DFT results

Formula, Symmetry, System, lab value, Theory, Remark, Result
Pd2AuSn2, P3m1, -, -, SOGGA, -, atomic volume 18.9 Å^3/atom
Mg2Cd4Se5Te, P3m1, -, -, PET-OMat-S (machine-learned potential), -, frequency of the lowest Γ-point optical mode (negative values denote imaginary frequencies) 20.42 cm^-1
Au2Al, C2/m, -, -, HSE, doubtful: it relaxed to a cell whose proportions differ from the given one's by over 8%, DOS near EF (about ±0.2 eV) 0.207 states/eV per atom
PtNi5, P2/m, -, -, optB86b-vdW, -, total magnetic moment per atom 0.56 μB per atom
TaZrCN, Pmm2, -, -, GGA-PBEsol, -, frequency of the lowest Γ-point optical mode (negative values denote imaginary frequencies) 151.1 cm^-1; λep 0.345; average distance an electron travels between collisions at 300 K 9.800 nm
HfTiZn, P4/nmm, -, -, r²SCAN, without LO-TO splitting, highest Γ-point phonon frequency 286 cm^-1
CaMgAgY, F-43m, -, -, GGA-PBEsol, -, calculated density 4.292 g/cc; mean nearest-neighbour distance 3.202 Å; lattice parameter a 7.394 Å; Y-site bond length averaged over the 8 nearest neighbours 3.202 Å
NbAgGa2, P4/mmm, -, -, r²SCAN, -, formation enthalpy -0.18 eV per atom
Rb2Ag2TiSe4, C222, -, -, r²SCAN, -, CBM effective mass 0.94 m_0
Sn2STe, R-3m, -, -, r²SCAN, -, calculated density 5.853 g/cc; mean nearest-neighbour distance 3.018 Å; lattice parameter a 4.314 Å; length of lattice vector c 41.94 Å; Sn-site bond length averaged over the 6 nearest neighbours 3.046 Å
Cs2ThPbS4, P2/m, -, -, GGA-PBEsol, -, isotropic shear modulus μ (Hill approximation) 20.87 GPa; E_Hill 53.23 GPa; highest phonon frequency at q = 0 for the cell used in the calculation 281.6 cm^-1; isotropic Poisson ratio (VRH) 0.276; aggregate compressional wave velocity VP 3.475 km s⁻¹; S-wave velocity of the polycrystalline material 1.934 km s⁻¹
Ta2NbSb, P42/mmc, -, -, HSE, -, DOS near EF (about ±0.2 eV) 0.268 states/eV per atom
Al2SiO5, Cmcm, -, "Al2SiO5 (sillimanite, Pnma): formation enthalpy -2586.1 kJ/mol (298.15 K)", r²SCAN+D3(BJ), -, formation enthalpy -3.14 eV per atom
Zr2CTe, P63/mmc, constrained to the Zr2BTe lattice, -, GGA-PBEsol, -, calculated electronic band gap 0.00 eV
Ag2CdHfSe2Te2, Fmm2, -, -, r²SCAN, -, calculated density 6.226 g/cc; mean nearest-neighbour distance 2.636 Å; lattice parameter a 8.769 Å; length of lattice vector b 8.966 Å; length of lattice vector c 12.48 Å; Hf-site bond length averaged over the 4 nearest neighbours 2.633 Å
PTO, R3c, -, "PbTiO3 (tetragonal, P4mm): density 7.94 g/cm³ (calculated from crystal structure)", GGA-PBEsol, -, calculated density 8.173 g/cc; mean nearest-neighbour distance 1.996 Å; lattice parameter a 5.561 Å; length of lattice vector c 13.79 Å; Ti-site bond length averaged over the 6 nearest neighbours 1.985 Å